DFT results

With r2SCAN meta-GGA, we obtain for SrNa2Ge (111) in Fm-3m (remark: perhaps lowered by a distortion) a surface energy σ of 0.31 J/m2. Calculations on Sn2AlInMn8Mo2Nb2 (101) in P4/mmm with r2SCAN+rVV10 yield a surface energy σ of 1.77 J/m2. With r2SCAN meta-GGA, we obtain for GaTi2B2 (11-20) in P-6m2 a surface energy σ of 2.50 J/m2. With r2SCAN meta-GGA, we obtain for BeNa2O2 (010) in C2/m a surface energy σ of 0.53 J/m2.